rhombohedral SmCsSe<sub>2</sub> (No. 166) was studied in AM05+U, where its electronic DOS in a window of about ±0.2 eV centered on the Fermi energy equals 1.260 states/eV per atom, its avg. Fermi velocity v<sub>F</sub> equals 1.456 10⁵ m/s, its spin polarization near the Fermi level equals 63.45 % and its largest local spin magnetic moment μ<sub>spin</sub> equals 5.374 μ_B.
orthorhombic V<sub>3</sub>B<sub>4</sub> (No. 71) (+3% uniaxial strain along [001], other dimensions held) was studied in r2SCAN+rVV10, where its electronic DOS in a window of about ±0.2 eV centered on the Fermi energy equals 0.404 states/eV per atom.
Within HSE06, hexagonal ZrIrSn (No. 189) is found to have an electronic DOS in a window of about ±0.2 eV centered on the Fermi energy of 0.125 states/eV per atom.
Within BEEF-vdW, orthorhombic TiRuCoAl (No. 47) is found to have an electronic DOS in a window of about ±0.2 eV centered on the Fermi energy of 0.164 states/eV per atom and an avg. Fermi velocity v<sub>F</sub> of 3.103 10⁵ m/s.